Calculated properties

Ag2CdIn2S5 in C2221
functional: r²SCAN
volume: 24.8 Å³ per atom

Zr$_6$PtSn(111) in No. 200
functional: r²SCAN
surface energy: 1.64 J/m²

Mn6Ni16Si7 in Fm-3m, (110) surface
functional: r²SCAN
adsorption energy of H by r2SCAN: -0.94 eV
adsorption energy of O by r2SCAN: -0.65 eV
adsorption energy of H less that of O by r2SCAN: -0.28 eV

ScPtCd(021) in No. 63
functional: r²SCAN
work function: 3.47 eV

SrCa(O2)2 in C2, (10-1) surface
functional: the study of adsorption in HSE06 (starting from r2SCAN's structures)
adsorption energy of F by HSE06: 0.78 eV

FeAlSi$_2$ in No. 63, dilute solid solution of chromium
functional: r²SCAN
heat of solution of Cr: -0.09 eV
heat of solution of Cr at saturation: 0.71 eV
change of volume by one atom of Cr: 3.3 Å³

Fe$_{14}$GaGe in No. 123
functional: r²SCAN
largest atomic moment: 2.95 μB
magnetisation: 2.23 T
size of the spin polarisation at Fermi level: 39 %
lead of parallel spins over the best other order: 50 meV per magnetic atom

K$_2$ZrTe$_3$ in No. 11
functional: r²SCAN
volume: 35.5 Å³ per atom

SOF$_2$ in No. 14
functional: r2SCAN+rVV10
depth of the self-trapped hole's level: 1.99 eV
hole self-trapping energy: 0.77 eV
hole hopping barrier: 0.284 eV

ordered KTe$_{0.5}$S$_{1.5}$ in No. 14
functional: HSE
calculated least direct gap: 3.36 eV
calculated band gap with spin-orbit coupling: 3.28 eV

Zr$_2$TaC$_3$ in No. 139, F$_{\mathrm{i}}$ defect
functional: r²SCAN
remark: with one C atom pushed out of its site, with the framework broken
binding energy of one added F atom: 0.64 eV

Tm$_6$Fe$_2$Tl in No. 71
functional: r²SCAN
bulk modulus: 59 GPa

Li$_2$AgF$_4$ in No. 14
functional: r²SCAN
formation energy: -2.35 eV per atom

keithconnite (Pd$_{20}$Te$_7$)
functional: RPBE
remark: +0.95 eV on another face
adsorption energy of OH by RPBE: 0.60 eV

Er3CuAl3Ge2 in P-62m, (11-20) surface
functional: r²SCAN
surface energy: 1.30 J/m²

wurtzite-stannite Cu$_2$MgSiSe$_4$
functional: r2SCAN+rVV10
density-of-states mass of the electrons: 0.18 mₑ
density-of-states mass of the holes: 1.18 mₑ
electrons' least distance to the next band, among the states near their edge: 0.53 eV
electron mass in the lightest direction: 0.17 mₑ
electron mass in the heaviest direction: 0.20 mₑ
distance from the electrons' edge to the other spin's: 0.00 eV

Li$_3$NiMn$_3$O$_8$ in No. 2
functional: r2SCAN+U
volume: 9.4 Å³ per atom

LaNb4O6 in P4/mmm
functional: r²SCAN
volume: 12.7 Å³ per atom

Hf$_8$C$_4$N$_3$(010) in No. 12
functional: r²SCAN
remark: on the Hf2CN side of (010), O next to Hf, H to C and Hf
barrier to splitting adsorbed H2O in r2SCAN: 0.02 eV
transition-state energy for splitting H2O in r2SCAN: -0.718 eV

Li$_6$Zn$_3$(BO$_3$)$_4$ in No. 2
functional: r²SCAN
magnetic moment: 0.00 μB per atom

AlB2-type ZrB$_2$ in No. 191, dilute solid solution of tungsten
functional: r²SCAN
heat of solution of W: -0.28 eV
heat of solution of W at saturation: 0.82 eV
change of volume by one atom of W: -6.0 Å³

Ca$_2$ZrO$_4$ in No. 55
functional: r²SCAN
magnetic moment: 0.00 μB per atom

Mg$_3$Ag$_2$(001) in No. 139
functional: r²SCAN
work function: 3.36 eV

Tl$_2$GeSe$_3$ in No. 2
functional: r²SCAN
electronic permittivity by r2SCAN: 7.75

Pd$_5$AuIn$_3$ in No. 193
functional: DFT-LDA
bulk modulus: 169 GPa

Zr$_4$AlN$_2$ in No. 194
functional: r²SCAN
remark: the magnetic order is undecided
largest atomic moment: 0.07 μB
magnetisation: 0.06 T
size of the spin polarisation at Fermi level: 30 %

CdInAlS4 in I-4, (101) surface
functional: r2SCAN+rVV10
remark: may be polar
surface energy: 0.65 J/m²

CaCrO$_4$ in No. 141
functional: r2SCAN+rVV10
shear modulus: 31 GPa
Young's modulus: 83 GPa

Ca8ZnFe6SnSi16O48 in C2
functional: r2SCAN+U
bulk modulus: 111 GPa

Pr2Rh3Si in R-3m
functional: r²SCAN
shear modulus: 46 GPa
Young's modulus: 125 GPa

AgIn$_2$AsSe$_2$ in No. 119
functional: r²SCAN
density: 5.59 g/cm³
energy above competing phases: 10 meV/atom
cohesive energy: 3.07 eV/atom
states at Fermi level: 0.00 per eV per atom

Cu$_4$Ag(310) in No. 87
functional: r²SCAN
work function: 4.43 eV